DFT results

An O atom (bonded to 3 In and 1 Zn; 2.72 Å from the defect) at an O vacancy holding two H (charge +2; as one H on metal and a hydroxyl; the missing O was bonded to 3 In and 1 Zn; nearest metals In at 2.0 Å, In at 2.3 Å, In at 2.4 Å, Zn at 2.4 Å and Zn at 3.0 Å) in amorphous InGaZnO4 was studied in r²SCAN (remark: not checked against measurements; a learned potential made the glass; without the cell's charged background, about 0.2 eV higher per unit of positive charge; with the core hole its sign may differ), where its initial-state O 1s binding-energy shift (relative to its element's mean in the defect-free film) equals 0.37 eV and its initial-state O 1s binding-energy shift (relative to the same atom without the defect) equals 0.50 eV.